First-principles data

Compound & Space group & Case & Theory & Remark & Result & experiment \\
\hline
SnCdAg$_2$S$_3$Se & Cm, monoclinic & Mg-for-Ag substitution (MgAg), 1-in-8 replacement & hybrid DFT (HSE06) & doubtful & computed largest eigenvalue gap in the neighborhood of the Fermi level 0.982 eV & - \\
Zn$_2$Cd$_3$Te$_3$Se$_2$ & Cm, monoclinic & - & hybrid DFT (HSE06) & - & volume per atom 30 Å3/atom & - \\
Ga$_2$CrS$_4$ & P$\bar{3}$m1, trigonal & - & r2SCAN+rVV10 & - & computed energy band gap 0.0 eV & - \\
SnIn$_{12}$Ca$_3$ & P4/mmm, tetragonal & - & BEEF-vdW & - & electronic density of states near the Fermi level (within about 0.4 eV) 0.495 states/eV per atom & - \\
Zn$_2$Hg$_2$PbCdS$_6$ & P1, triclinic & - & PET-OMAD-S+D3(BJ) (machine-learned potential) & - & bulk modulus B$_0$ 59 GPa & - \\
CaF2-type NiSi$_2$ & - & neutral Si vacancy (VSi), Si-rich environment, 24 atoms per supercell & WC & - & energy of formation 1.2 eV & - \\
A15 InNb$_3$ & - & Hg-for-In substitution (HgIn), 1-in-8 replacement & DFT (r2SCAN) & - & electronic density of states near the Fermi level (within about 0.4 eV) 1.237 states/eV per atom & - \\
B$_2$NP & Pmc2$_1$, orthorhombic & (1 1 0) surface, thickness t = 5.0 Å & hybrid DFT (HSE06) & - & surface formation energy -0.3 J/m2 & - \\
zinc-blende AlAs & F-43m & (110) surface, 8.0 Å film & PBEsol+D3(BJ) & - & computed lowest direct band-gap energy E$_{dir}$ 1.619 eV & bulk AlAs (zincblende, F-43m): smallest direct gap = 2.95 eV (300 K) \\
Ti3Sn & Pm-3m & Pt substituting for Ti, 1 in 24 & DFT (PBEsol) & - & electronic density of states near the Fermi level (within about 0.4 eV) 1.421 states/eV per atom & - \\
EuBrI & Pnma, orthorhombic & neutral I vacancy (VI), 24-atom supercell & hybrid DFT (HSE06) & - & computed largest eigenvalue gap in the neighborhood of the Fermi level 1.938 eV; computed HOMO-LUMO gap 0.519 eV; net magnetic moment of the simulation cell (spin only) 57 μ_B; max. atomic spin moment m$_s$ 6.765 μ_B & - \\
NbNi2Al5 & I4/mmm & (100) surface, 3.9 Å film & HISS & - & electronic density of states near the Fermi level (within about 0.2 eV) 0.307 states/eV per atom & - \\
Sn$_2$Ti$_2$TaSe$_{10}$ & C2/m, monoclinic & 2D sheet, 1L nanosheet & r2SCAN+D3(BJ) & - & mean nearest-neighbour distance 2.595 angstrom; vertical distance between the top and bottom atoms 3.098 angstrom; lattice constant a 6.349 angstrom; cell parameter along the b axis 18.67 angstrom & - \\
Mg4NiAu2 & R-3m & (10-10) surface, 5.2 Å film & vdW-DF-cx & - & electronic density of states near the Fermi level (within about 0.2 eV) 0.464 states/eV per atom & - \\
Ga$_2$CuAu$_4$Sr & R$\bar{3}$m, rhombohedral & (10$\bar{1}$0) surface, thickness t = 6.3 Å & PET-OMat-S (machine-learned potential) & - & surface formation energy 0.7 J/m2 & - \\
MoTiV$_2$S$_8$ & Pmm2, orthorhombic & neutral S vacancy (Vac$_{S}$) (next to 2 Ti and 1 V), 24-atom supercell & DFT (LDA) & - & electronic density of states near the Fermi level (within about 0.4 eV) 0.530 states/eV per atom; degree of spin polarisation around E$_F$ 0.00 %; net magnetic moment of the simulation cell (spin only) 0.106 μ_B; max. atomic spin moment m$_s$ 0.041 μ_B & - \\
ZrAg$_3$KSe$_2$S$_2$ & Cmm2, orthorhombic & - & DFT (r2SCAN) & - & enthalpy of formation -0.9 eV atom⁻¹ & - \\
YBr3 & - & sheet & HSEsol & - & E$_{vac}$ − E$_{VBM}$ 8.4 eV & - \\
Cs$_8$S$_2$TeSe & C2/m, monoclinic & - & DFT (LDA) & doubtful: it includes the strain energy of another functional's geometry & energy relative to the composition-weighted average of Cs$_4$SSe and Cs$_4$STe in their R$\bar{3}$m forms 1.087 meV atom⁻¹ & - \\
Ge$_2$SeTe & Pmc2$_1$, orthorhombic & 2D sheet, 3 ML & DFT (LDA) & doubtful: the cells may differ in a second way, such as a distortion that only some of them made, so their differences needn't come from the stated change & E$_{vac}$ − E$_{VBM}$ 4.6 eV & - \\
FeCo3Pt & P21/m & (010) surface, 7.2 Å film & EV93 & - & net spin moment 1.8 μB/atom & - \\
SnSe$_2$ & R$\bar{3}$m, rhombohedral & 2D sheet, 2 ML & r2SCAN+D3(BJ) & - & computed lowest direct band-gap energy E$_{dir}$ 1.181 eV & bulk SnSe2 (CdI2 type, P-3m1): smallest direct gap = 1.62 eV (single crystal, 300 K, forbidden direct transitions, optical absorption edge) \\
NaHS & R3m, rhombohedral & - & DFT (LDA) & doubtful: it includes the strain energy of another functional's geometry & enthalpy of formation -0.8 eV atom⁻¹ & NaHS (R-3m): formation enthalpy = -238.9 kJ/mol, or -0.8253 eV/atom (298.15 K) \\
PdCo & P3m1, trigonal & Li-for-Pd substitution (LiPd) (site 3 of 6), 16.7% Li doping & DFT (r2SCAN) & - & electronic density of states near the Fermi level (within about 0.4 eV) 0.832 states/eV per atom; degree of spin polarisation around E$_F$ -63.87 %; net magnetic moment of the simulation cell (spin only) 12.82 μ_B; max. atomic spin moment m$_s$ 2.093 μ_B & - \\
Al$_4$RhMg$_2$Ge$_2$ & C2/m, monoclinic & - & MS-PBEl & - & electronic density of states near the Fermi level (within about 0.4 eV) 0.241 states/eV per atom & - \\
CdZn2Se2Te & P3m1 & - & hybrid DFT (HSE06) & - & computed largest eigenvalue gap in the neighborhood of the Fermi level 1.504 eV; computed HOMO-LUMO gap 1.504 eV & - \\
Pt3Al & P4/mbm & Si substituting for Pt (site 3 of 3), 1 in 24 & r2SCAN+rVV10 & - & energy of substitution -0.7 eV & - \\
AlGaCa$_2$ & Cmcm, orthorhombic & Zn-for-Al substitution (ZnAl), 1-in-8 replacement & hybrid DFT (HSE06) & - & electronic density of states near the Fermi level (within about 0.4 eV) 0.449 states/eV per atom & - \\
Zn$_2$SrK$_2$S$_4$ & C2/m, monoclinic & (0 1 0) surface, thickness t = 6.0 Å & hybrid DFT (HSE06) & - & computed energy band gap 2.6 eV & - \\
Sn$_2$Ge$_8$Se$_3$S$_3$Te$_4$ & Amm2, orthorhombic & - & DFT (r2SCAN) & - & avg. NN distance (S) 2.406 angstrom & - \\
Hf5SnSb2 & I4/mcm & (101) surface, 10.0 Å film & DFT (r2SCAN) & - & surface formation energy 1.3 J/m2 & - \\
ilmenite-type ZnGeO$_3$ & - & Pb-for-Zn substitution (PbZn), 1-in-8 replacement & DFT (LDA) & doubtful: it includes the strain energy of another functional's geometry & energy of substitution 2.8 eV & - \\